Within MN15, InAl2B2As5 (P1) (P1 order with 50% unlike pairs) (remark: doubtful: it includes the strain energy of another functional's geometry) is found to have a total energy with respect to the Cm configuration with 37% unlike-atom pairs of 11.59 meV atom⁻¹.

Fr5BrClI3 (P1) (Cm order with 42% unlike pairs) was studied in DFT (PBEsol), where its total energy with respect to the Cm configuration with 37% unlike-atom pairs equals -0.411 meV atom⁻¹.